Calculated properties

clean GaAs(111)B(2×2) slab, neutral Se atom on As's site, 1.66 nm² cell
functional: RPBE//r2SCAN+rVV10
remark: r2SCAN+rVV10 missed its lab check; includes a rearrangement of the surface; its electronic state is in doubt
segregation energy from the fifth atomic layer to the third atomic layer (negative if favourable): 0.00 eV